Relaxed structures from a DFT study of Re at the coincidence interface of Mo(110) with two sheets of graphene

They can include metastable forms and reference structures, such as a clean host or a free molecule. Learned potentials proposed many of the starting structures, and made any amorphous part.

A slab (C88Mo96Re), relaxed in r2SCAN+rVV10 with the first 60 atoms held:
185
Lattice="1.8149 10.2666 0 -9.9819 5.1333 0 0 0 30.06" pbc="T T F"
C -5.473 10.73 9.573
C -4.086 11.024 9.614
C -4.894 8.398 9.722
C -5.863 9.403 9.737
C -6.438 11.729 9.739
C -3.52 8.694 9.757
C -3.122 10.023 9.778
C -3.699 12.345 9.825
C -6.036 13.057 9.795
C -4.665 13.352 9.801
C -5.284 7.086 10
C -2.564 7.698 10.038
C -6.088 4.4 10.061
C -4.325 6.07 10.112
C -2.96 6.374 10.145
C -7.204 9.109 10.107
C -1.772 10.313 10.148
C -7.791 11.437 10.077
C -6.99 14.052 10.092
C -4.173 2.376 10.19
C -4.732 4.732 10.185
C -8.411 5.111 10.191
C -7.046 5.419 10.156
C -6.639 6.76 10.165
C 1.209 7.289 10.248
C -1.184 7.99 10.241
C -8.188 10.099 10.226
C -3.769 3.719 10.337
C -2.386 4.034 10.342
C 0.403 4.657 10.347
C -1.989 5.363 10.343
C -0.193 6.996 10.321
C -8.987 7.451 10.337
C -7.604 7.77 10.289
C -0.783 9.33 10.274
C -1.373 11.651 10.318
C -8.371 13.76 10.276
C -1.795 1.696 10.385
C 0.005 3.324 10.447
C -0.593 5.658 10.414
C -9.383 6.122 10.379
C 0.618 9.624 10.358
C -0.797 0.695 10.466
C -1.396 3.029 10.454
Mo -7.962 4.524 12.526
Mo -5.227 4.489 12.514
Mo -3.43 7.044 12.519
Mo -6.158 7.075 12.505
Mo -7.042 9.609 12.515
Mo -7.939 12.18 12.54
Mo -2.529 12.222 12.537
Mo -1.604 1.899 12.626
Mo -2.489 4.467 12.597
Mo 0.206 4.518 12.61
Mo -8.897 7.095 12.6
Mo -0.707 7.073 12.592
Mo -4.327 9.641 12.594
Mo -1.64 9.649 12.56
Mo 1.114 9.608 12.603
Mo -5.235 12.199 12.588
Re -3.138 8.226 5.072
C -5.161 10.411 6.476
C -4.745 11.729 6.48
C -4.171 9.398 6.588
C -2.786 9.708 6.634
C -6.522 10.093 6.568
C -7.497 11.095 6.618
C -2.377 11.05 6.617
C -3.361 12.036 6.576
C -7.093 12.424 6.592
C -5.723 12.734 6.551
C -4.781 3.092 6.734
C -7.137 3.792 6.681
C -5.963 7.752 6.741
C 0.544 7.992 6.745
C -4.576 8.061 6.722
C -6.924 8.76 6.716
C -0.416 9.001 6.75
C -8.069 13.43 6.703
C -5.764 4.095 6.754
C -8.112 4.791 6.797
C -5.362 5.417 6.845
C -6.347 6.431 6.835
C 0.141 6.656 6.804
C -1.803 8.696 6.752
C -0.031 10.324 6.808
C -8.865 10.788 6.779
C -1.018 11.338 6.785
C -7.668 14.755 6.795
C -0.478 0.362 6.884
C -2.431 2.39 6.915
C -3.414 3.394 6.891
C 0.716 4.33 6.902
C -3.996 5.709 6.899
C -7.714 6.12 6.879
C -1.218 6.341 6.895
C -8.688 7.128 6.941
C -3.592 7.053 6.861
C -2.208 7.358 6.854
C -8.287 8.457 6.873
C -0.079 1.69 6.973
C -1.057 2.693 7.004
C -0.653 4.023 7.001
C -3.016 4.722 6.958
C -1.631 5.028 6.982
Mo -6.164 3.214 14.708
Mo -3.447 3.212 14.74
Mo -7.05 5.778 14.701
Mo -4.333 5.789 14.698
Mo -2.513 8.336 14.732
Mo 0.204 8.344 14.741
Mo -7.935 8.355 14.732
Mo -5.224 8.352 14.702
Mo -8.848 10.924 14.735
Mo -6.142 10.929 14.714
Mo -3.435 10.903 14.725
Mo -0.723 10.904 14.747
Mo -7.059 13.487 14.734
Mo -0.7 3.216 14.78
Mo -9.772 5.78 14.768
Mo -1.61 5.782 14.76
Mo -1.616 1.932 16.972
Mo -7.956 4.495 16.957
Mo -5.245 4.502 16.955
Mo -2.526 4.503 16.963
Mo 0.214 4.498 16.969
Mo -8.859 7.061 16.963
Mo -6.141 7.063 16.954
Mo -3.431 7.068 16.955
Mo -0.698 7.061 16.969
Mo -7.048 9.631 16.96
Mo -4.335 9.632 16.953
Mo -1.615 9.628 16.966
Mo 1.109 9.633 16.971
Mo -7.957 12.2 16.964
Mo -5.238 12.197 16.954
Mo -2.525 12.2 16.964
Mo -6.149 3.218 19.192
Mo -3.429 3.216 19.193
Mo -0.702 3.215 19.19
Mo -9.775 5.781 19.191
Mo -7.053 5.782 19.192
Mo -4.333 5.782 19.191
Mo -1.611 5.781 19.19
Mo -7.957 8.348 19.193
Mo -5.238 8.346 19.191
Mo -2.519 8.349 19.189
Mo 0.205 8.348 19.196
Mo -8.866 10.914 19.197
Mo -6.144 10.914 19.19
Mo -3.428 10.916 19.191
Mo -0.706 10.916 19.198
Mo -7.053 13.481 19.19
Mo -1.61 1.931 21.426
Mo -7.961 4.5 21.426
Mo -5.24 4.498 21.426
Mo -2.517 4.497 21.426
Mo 0.205 4.499 21.426
Mo -8.869 7.066 21.427
Mo -6.146 7.065 21.425
Mo -3.425 7.063 21.425
Mo -0.703 7.066 21.427
Mo -7.053 9.63 21.426
Mo -4.331 9.631 21.424
Mo -1.61 9.633 21.427
Mo 1.113 9.631 21.428
Mo -7.961 12.197 21.427
Mo -5.24 12.199 21.425
Mo -2.519 12.2 21.426
Mo -6.148 3.216 23.556
Mo -3.425 3.216 23.554
Mo -0.702 3.215 23.555
Mo -9.777 5.782 23.555
Mo -7.055 5.78 23.556
Mo -4.331 5.783 23.555
Mo -1.609 5.781 23.554
Mo -7.961 8.347 23.554
Mo -5.239 8.348 23.556
Mo -2.519 8.349 23.555
Mo 0.205 8.348 23.555
Mo -8.868 10.913 23.554
Mo -6.145 10.914 23.555
Mo -3.426 10.916 23.555
Mo -0.703 10.916 23.554
Mo -7.053 13.48 23.556

A slab (C88Mo96Re), relaxed in r2SCAN+rVV10 with the first 60 atoms held:
185
Lattice="1.8149 10.2666 0 -9.9819 5.1333 0 0 0 30.06" pbc="T T F"
C -5.473 10.73 9.573
C -4.086 11.024 9.614
C -4.894 8.398 9.722
C -5.863 9.403 9.737
C -6.438 11.729 9.739
C -3.52 8.694 9.757
C -3.122 10.023 9.778
C -3.699 12.345 9.825
C -6.036 13.057 9.795
C -4.665 13.352 9.801
C -5.284 7.086 10
C -2.564 7.698 10.038
C -6.088 4.4 10.061
C -4.325 6.07 10.112
C -2.96 6.374 10.145
C -7.204 9.109 10.107
C -1.772 10.313 10.148
C -7.791 11.437 10.077
C -6.99 14.052 10.092
C -4.173 2.376 10.19
C -4.732 4.732 10.185
C -8.411 5.111 10.191
C -7.046 5.419 10.156
C -6.639 6.76 10.165
C 1.209 7.289 10.248
C -1.184 7.99 10.241
C -8.188 10.099 10.226
C -3.769 3.719 10.337
C -2.386 4.034 10.342
C 0.403 4.657 10.347
C -1.989 5.363 10.343
C -0.193 6.996 10.321
C -8.987 7.451 10.337
C -7.604 7.77 10.289
C -0.783 9.33 10.274
C -1.373 11.651 10.318
C -8.371 13.76 10.276
C -1.795 1.696 10.385
C 0.005 3.324 10.447
C -0.593 5.658 10.414
C -9.383 6.122 10.379
C 0.618 9.624 10.358
C -0.797 0.695 10.466
C -1.396 3.029 10.454
Mo -7.962 4.524 12.526
Mo -5.227 4.489 12.514
Mo -3.43 7.044 12.519
Mo -6.158 7.075 12.505
Mo -7.042 9.609 12.515
Mo -7.939 12.18 12.54
Mo -2.529 12.222 12.537
Mo -1.604 1.899 12.626
Mo -2.489 4.467 12.597
Mo 0.206 4.518 12.61
Mo -8.897 7.095 12.6
Mo -0.707 7.073 12.592
Mo -4.327 9.641 12.594
Mo -1.64 9.649 12.56
Mo 1.114 9.608 12.603
Mo -5.235 12.199 12.588
Re -9.335 6.191 5.359
C -4.37 9.676 6.472
C -2.996 9.983 6.536
C -6.725 10.372 6.541
C -5.35 10.68 6.452
C -4.946 12.011 6.51
C -4.771 8.347 6.581
C -2.021 8.976 6.616
C -2.596 11.31 6.642
C -7.706 11.378 6.597
C -3.576 12.317 6.623
C -7.306 12.708 6.614
C -5.922 13.016 6.601
C 0.908 5.94 6.731
C -0.074 6.945 6.727
C -3.793 7.342 6.677
C -2.421 7.645 6.661
C -6.137 8.042 6.705
C 0.33 8.269 6.726
C -7.126 9.054 6.701
C -0.655 9.284 6.733
C -8.285 13.691 6.744
C -4.992 3.373 6.784
C -7.325 4.058 6.758
C -5.966 4.375 6.812
C -4.193 6.019 6.82
C -1.447 6.643 6.769
C -1.237 11.611 6.847
C -3.623 3.682 6.918
C 0.513 4.619 6.89
C -3.218 5.012 6.911
C -8.309 5.068 6.927
C -1.847 5.32 6.907
C -5.561 5.713 6.854
C -6.518 6.723 6.855
C -8.484 8.768 6.902
C -0.273 10.604 6.87
C -7.882 15.024 6.929
C -0.703 0.639 7.023
C -2.649 2.68 6.977
C -0.871 4.316 6.995
C -7.901 6.412 6.994
C -0.295 1.984 7.108
C -1.288 3.001 7.064
C -8.888 7.429 7.066
Mo -6.164 3.215 14.708
Mo -3.447 3.212 14.74
Mo -7.05 5.778 14.701
Mo -4.333 5.789 14.697
Mo -2.513 8.336 14.733
Mo 0.204 8.344 14.741
Mo -7.935 8.355 14.732
Mo -5.224 8.352 14.702
Mo -8.848 10.924 14.735
Mo -6.143 10.929 14.714
Mo -3.435 10.903 14.724
Mo -0.723 10.904 14.747
Mo -7.059 13.488 14.734
Mo -0.7 3.216 14.78
Mo -9.772 5.78 14.768
Mo -1.61 5.783 14.761
Mo -1.616 1.932 16.973
Mo -7.956 4.495 16.957
Mo -5.245 4.502 16.955
Mo -2.526 4.503 16.963
Mo 0.214 4.498 16.97
Mo -8.859 7.061 16.963
Mo -6.141 7.063 16.954
Mo -3.431 7.068 16.955
Mo -0.698 7.061 16.969
Mo -7.048 9.631 16.96
Mo -4.335 9.632 16.953
Mo -1.614 9.628 16.967
Mo 1.109 9.633 16.971
Mo -7.958 12.2 16.964
Mo -5.238 12.198 16.955
Mo -2.525 12.2 16.964
Mo -6.149 3.218 19.192
Mo -3.429 3.216 19.193
Mo -0.702 3.215 19.19
Mo -9.775 5.781 19.191
Mo -7.053 5.782 19.192
Mo -4.333 5.782 19.191
Mo -1.611 5.781 19.19
Mo -7.957 8.348 19.193
Mo -5.238 8.346 19.191
Mo -2.519 8.349 19.189
Mo 0.205 8.348 19.197
Mo -8.866 10.914 19.197
Mo -6.144 10.914 19.19
Mo -3.428 10.916 19.191
Mo -0.706 10.916 19.198
Mo -7.053 13.481 19.19
Mo -1.61 1.931 21.426
Mo -7.961 4.5 21.426
Mo -5.241 4.498 21.426
Mo -2.517 4.497 21.427
Mo 0.205 4.499 21.426
Mo -8.869 7.066 21.427
Mo -6.146 7.065 21.425
Mo -3.425 7.063 21.426
Mo -0.703 7.066 21.428
Mo -7.053 9.629 21.426
Mo -4.331 9.631 21.425
Mo -1.61 9.633 21.427
Mo 1.113 9.631 21.428
Mo -7.961 12.197 21.427
Mo -5.24 12.199 21.425
Mo -2.519 12.2 21.426
Mo -6.148 3.216 23.556
Mo -3.425 3.216 23.554
Mo -0.702 3.215 23.555
Mo -9.777 5.782 23.555
Mo -7.055 5.78 23.556
Mo -4.331 5.783 23.555
Mo -1.61 5.781 23.555
Mo -7.961 8.347 23.554
Mo -5.239 8.348 23.556
Mo -2.519 8.349 23.556
Mo 0.205 8.348 23.555
Mo -8.869 10.914 23.554
Mo -6.145 10.914 23.555
Mo -3.426 10.915 23.555
Mo -0.703 10.916 23.554
Mo -7.053 13.48 23.556

A slab (C88Mo96Re, net moment 5 μB), relaxed in r2SCAN+rVV10 with the first 60 atoms held:
185
Lattice="1.8149 10.2666 0 -9.9819 5.1333 0 0 0 30.06" pbc="T T F"
C -5.473 10.73 9.573
C -4.086 11.024 9.614
C -4.894 8.398 9.722
C -5.863 9.403 9.737
C -6.438 11.729 9.739
C -3.52 8.694 9.757
C -3.122 10.023 9.778
C -3.699 12.345 9.825
C -6.036 13.057 9.795
C -4.665 13.352 9.801
C -5.284 7.086 10
C -2.564 7.698 10.038
C -6.088 4.4 10.061
C -4.325 6.07 10.112
C -2.96 6.374 10.145
C -7.204 9.109 10.107
C -1.772 10.313 10.148
C -7.791 11.437 10.077
C -6.99 14.052 10.092
C -4.173 2.376 10.19
C -4.732 4.732 10.185
C -8.411 5.111 10.191
C -7.046 5.419 10.156
C -6.639 6.76 10.165
C 1.209 7.289 10.248
C -1.184 7.99 10.241
C -8.188 10.099 10.226
C -3.769 3.719 10.337
C -2.386 4.034 10.342
C 0.403 4.657 10.347
C -1.989 5.363 10.343
C -0.193 6.996 10.321
C -8.987 7.451 10.337
C -7.604 7.77 10.289
C -0.783 9.33 10.274
C -1.373 11.651 10.318
C -8.371 13.76 10.276
C -1.795 1.696 10.385
C 0.005 3.324 10.447
C -0.593 5.658 10.414
C -9.383 6.122 10.379
C 0.618 9.624 10.358
C -0.797 0.695 10.466
C -1.396 3.029 10.454
Mo -7.962 4.524 12.526
Mo -5.227 4.489 12.514
Mo -3.43 7.044 12.519
Mo -6.158 7.075 12.505
Mo -7.042 9.609 12.515
Mo -7.939 12.18 12.54
Mo -2.529 12.222 12.537
Mo -1.604 1.899 12.626
Mo -2.489 4.467 12.597
Mo 0.206 4.518 12.61
Mo -8.897 7.095 12.6
Mo -0.707 7.073 12.592
Mo -4.327 9.641 12.594
Mo -1.64 9.649 12.56
Mo 1.114 9.608 12.603
Mo -5.235 12.199 12.588
Re -0.28 2.189 3.74
C -4.357 9.843 6.481
C -2.982 10.152 6.547
C -6.713 10.542 6.539
C -5.338 10.851 6.469
C -4.934 12.181 6.539
C -4.76 8.514 6.568
C -2.005 9.145 6.617
C -7.69 11.549 6.599
C -3.562 12.485 6.648
C -7.288 12.879 6.626
C -5.914 13.185 6.625
C 0.921 6.109 6.717
C -0.057 7.116 6.719
C -3.781 7.51 6.665
C -2.407 7.815 6.657
C -6.132 8.21 6.672
C 0.345 8.445 6.718
C -7.113 9.216 6.666
C -0.634 9.452 6.724
C -2.581 11.479 6.657
C -8.264 13.884 6.739
C -4.978 3.542 6.799
C -7.328 4.243 6.769
C -5.956 4.549 6.813
C 0.522 4.784 6.85
C -5.554 5.879 6.83
C -4.181 6.186 6.805
C -1.43 6.81 6.759
C -6.531 6.887 6.816
C -8.478 8.913 6.846
C -1.216 11.782 6.842
C -3.609 3.85 6.917
C -8.304 5.247 6.877
C -3.205 5.18 6.9
C -1.831 5.486 6.889
C -7.901 6.578 6.915
C -0.235 10.776 6.853
C -7.864 15.208 6.872
C -0.677 0.812 6.959
C -0.273 2.144 7.029
C -2.63 2.842 6.964
C -1.255 3.151 7.03
C -0.851 4.481 6.959
C -8.879 7.586 6.966
Mo -6.164 3.215 14.708
Mo -3.447 3.212 14.74
Mo -7.05 5.778 14.701
Mo -4.333 5.789 14.698
Mo -2.513 8.336 14.733
Mo 0.204 8.344 14.741
Mo -7.935 8.355 14.732
Mo -5.224 8.352 14.702
Mo -8.848 10.924 14.735
Mo -6.143 10.929 14.714
Mo -3.435 10.903 14.724
Mo -0.723 10.903 14.747
Mo -7.059 13.487 14.734
Mo -0.7 3.216 14.78
Mo -9.772 5.78 14.768
Mo -1.61 5.783 14.761
Mo -1.616 1.932 16.972
Mo -7.956 4.495 16.957
Mo -5.245 4.502 16.955
Mo -2.526 4.503 16.963
Mo 0.214 4.498 16.97
Mo -8.859 7.061 16.963
Mo -6.141 7.063 16.954
Mo -3.431 7.068 16.955
Mo -0.698 7.061 16.969
Mo -7.048 9.631 16.96
Mo -4.335 9.632 16.953
Mo -1.614 9.628 16.967
Mo 1.109 9.633 16.971
Mo -7.958 12.2 16.964
Mo -5.238 12.198 16.955
Mo -2.525 12.2 16.964
Mo -6.149 3.218 19.192
Mo -3.429 3.216 19.193
Mo -0.702 3.215 19.19
Mo -9.775 5.781 19.191
Mo -7.053 5.782 19.192
Mo -4.333 5.782 19.191
Mo -1.611 5.781 19.19
Mo -7.957 8.348 19.193
Mo -5.238 8.346 19.191
Mo -2.519 8.349 19.189
Mo 0.205 8.348 19.196
Mo -8.866 10.914 19.197
Mo -6.144 10.914 19.19
Mo -3.428 10.916 19.191
Mo -0.706 10.916 19.198
Mo -7.053 13.481 19.19
Mo -1.61 1.931 21.426
Mo -7.961 4.5 21.426
Mo -5.241 4.498 21.426
Mo -2.517 4.497 21.426
Mo 0.205 4.499 21.426
Mo -8.869 7.066 21.427
Mo -6.146 7.065 21.425
Mo -3.425 7.063 21.425
Mo -0.703 7.066 21.428
Mo -7.053 9.629 21.426
Mo -4.331 9.631 21.425
Mo -1.61 9.633 21.427
Mo 1.113 9.631 21.428
Mo -7.961 12.197 21.427
Mo -5.24 12.199 21.425
Mo -2.519 12.2 21.426
Mo -6.148 3.216 23.556
Mo -3.425 3.216 23.554
Mo -0.702 3.215 23.555
Mo -9.777 5.782 23.555
Mo -7.055 5.78 23.555
Mo -4.331 5.783 23.555
Mo -1.61 5.781 23.554
Mo -7.961 8.347 23.554
Mo -5.239 8.348 23.556
Mo -2.519 8.349 23.555
Mo 0.205 8.348 23.555
Mo -8.869 10.914 23.554
Mo -6.145 10.914 23.555
Mo -3.426 10.916 23.555
Mo -0.703 10.916 23.554
Mo -7.053 13.481 23.556

A slab (C88Mo96), relaxed in r2SCAN+rVV10 with the first 60 atoms held:
184
Lattice="1.8149 10.2666 0 -9.9819 5.1333 0 0 0 30.06" pbc="T T F"
C -5.473 10.73 9.573
C -4.086 11.024 9.614
C -4.894 8.398 9.722
C -5.863 9.403 9.737
C -6.438 11.729 9.739
C -3.52 8.694 9.757
C -3.122 10.023 9.778
C -3.699 12.345 9.825
C -6.036 13.057 9.795
C -4.665 13.352 9.801
C -5.284 7.086 10
C -2.564 7.698 10.038
C -6.088 4.4 10.061
C -4.325 6.07 10.112
C -2.96 6.374 10.145
C -7.204 9.109 10.107
C -1.772 10.313 10.148
C -7.791 11.437 10.077
C -6.99 14.052 10.092
C -4.173 2.376 10.19
C -4.732 4.732 10.185
C -8.411 5.111 10.191
C -7.046 5.419 10.156
C -6.639 6.76 10.165
C 1.209 7.289 10.248
C -1.184 7.99 10.241
C -8.188 10.099 10.226
C -3.769 3.719 10.337
C -2.386 4.034 10.342
C 0.403 4.657 10.347
C -1.989 5.363 10.343
C -0.193 6.996 10.321
C -8.987 7.451 10.337
C -7.604 7.77 10.289
C -0.783 9.33 10.274
C -1.373 11.651 10.318
C -8.371 13.76 10.276
C -1.795 1.696 10.385
C 0.005 3.324 10.447
C -0.593 5.658 10.414
C -9.383 6.122 10.379
C 0.618 9.624 10.358
C -0.797 0.695 10.466
C -1.396 3.029 10.454
Mo -7.962 4.524 12.526
Mo -5.227 4.489 12.514
Mo -3.43 7.044 12.519
Mo -6.158 7.075 12.505
Mo -7.042 9.609 12.515
Mo -7.939 12.18 12.54
Mo -2.529 12.222 12.537
Mo -1.604 1.899 12.626
Mo -2.489 4.467 12.597
Mo 0.206 4.518 12.61
Mo -8.897 7.095 12.6
Mo -0.707 7.073 12.592
Mo -4.327 9.641 12.594
Mo -1.64 9.649 12.56
Mo 1.114 9.608 12.603
Mo -5.235 12.199 12.588
C -4.224 9.52 6.5
C -6.579 10.22 6.542
C -5.205 10.527 6.47
C -4.801 11.858 6.514
C -4.626 8.193 6.597
C -1.873 8.823 6.64
C -2.85 9.829 6.56
C -7.558 11.226 6.594
C -2.448 11.157 6.642
C -3.428 12.163 6.621
C -7.155 12.557 6.599
C -5.781 12.863 6.586
C -7.195 3.921 6.719
C 0.076 6.793 6.736
C -3.648 7.189 6.702
C -2.275 7.494 6.697
C -5.999 7.889 6.683
C 0.477 8.122 6.713
C -6.979 8.894 6.67
C -0.501 9.129 6.72
C -8.927 10.92 6.725
C -8.131 13.561 6.707
C -4.845 3.221 6.767
C -5.823 4.227 6.778
C 0.655 4.462 6.849
C -8.172 4.925 6.822
C -5.422 5.556 6.82
C -4.049 5.864 6.821
C -1.297 6.489 6.791
C -6.399 6.564 6.804
C -8.346 8.59 6.833
C -0.101 10.456 6.819
C -1.082 11.461 6.811
C -7.731 14.887 6.817
C -0.542 0.492 6.902
C -2.496 2.521 6.929
C -3.475 3.527 6.895
C -3.073 4.858 6.906
C -1.698 5.163 6.904
C -7.77 6.255 6.874
C -8.748 7.262 6.926
C -0.14 1.821 6.976
C -1.121 2.827 6.993
C -0.717 4.158 6.952
Mo -6.164 3.214 14.708
Mo -3.448 3.211 14.74
Mo -7.05 5.777 14.701
Mo -4.333 5.788 14.697
Mo -2.514 8.335 14.732
Mo 0.203 8.344 14.74
Mo -7.936 8.354 14.732
Mo -5.224 8.352 14.702
Mo -8.848 10.923 14.735
Mo -6.143 10.928 14.714
Mo -3.435 10.902 14.724
Mo -0.724 10.903 14.747
Mo -7.06 13.487 14.734
Mo -0.701 3.215 14.78
Mo -9.772 5.778 14.768
Mo -1.611 5.782 14.76
Mo -1.617 1.93 16.972
Mo -7.957 4.493 16.956
Mo -5.246 4.5 16.955
Mo -2.528 4.502 16.962
Mo 0.212 4.496 16.969
Mo -8.86 7.06 16.963
Mo -6.142 7.061 16.953
Mo -3.432 7.067 16.955
Mo -0.699 7.059 16.969
Mo -7.049 9.629 16.96
Mo -4.336 9.63 16.952
Mo -1.616 9.627 16.966
Mo 1.108 9.632 16.97
Mo -7.959 12.199 16.964
Mo -5.239 12.196 16.954
Mo -2.526 12.198 16.964
Mo -6.151 3.215 19.191
Mo -3.431 3.213 19.192
Mo -0.704 3.212 19.189
Mo -9.777 5.779 19.19
Mo -7.055 5.78 19.191
Mo -4.335 5.779 19.191
Mo -1.613 5.779 19.189
Mo -7.959 8.345 19.192
Mo -5.24 8.344 19.19
Mo -2.522 8.346 19.188
Mo 0.203 8.345 19.196
Mo -8.868 10.911 19.196
Mo -6.146 10.911 19.189
Mo -3.43 10.913 19.191
Mo -0.708 10.913 19.197
Mo -7.055 13.478 19.19
Mo -1.612 1.928 21.425
Mo -7.964 4.497 21.426
Mo -5.243 4.495 21.425
Mo -2.52 4.494 21.426
Mo 0.203 4.496 21.425
Mo -8.872 7.063 21.426
Mo -6.148 7.061 21.425
Mo -3.428 7.06 21.425
Mo -0.705 7.062 21.427
Mo -7.055 9.627 21.425
Mo -4.334 9.628 21.424
Mo -1.613 9.629 21.427
Mo 1.111 9.627 21.427
Mo -7.963 12.194 21.427
Mo -5.243 12.196 21.424
Mo -2.521 12.197 21.425
Mo -6.15 3.213 23.556
Mo -3.428 3.212 23.554
Mo -0.705 3.211 23.555
Mo -9.781 5.778 23.554
Mo -7.058 5.777 23.556
Mo -4.334 5.78 23.554
Mo -1.613 5.777 23.553
Mo -7.964 8.343 23.553
Mo -5.242 8.344 23.556
Mo -2.522 8.346 23.555
Mo 0.202 8.344 23.554
Mo -8.871 10.91 23.554
Mo -6.148 10.911 23.554
Mo -3.429 10.912 23.554
Mo -0.706 10.913 23.553
Mo -7.056 13.477 23.555
